r²SCAN+rVV10 run on uncovered (110) face of tantalum, surface Ta atom (bonded to 10 Ta, and to Ge of the adsorbate; level with the adsorbate-free surface's top heavy atom) beside reacted GeH4 (split into GeH (on Ta) and 3 × H (on Ta)), adsorbed at an areal density of 0.81/nm² (remark: other products may be lower) finished: shortest Ta–Ta bond = 2.74 Å, length of the longest tantalum–tantalum bond = 3.59 Å, surface–adsorbate Ta–Ge bond length = 2.57 Å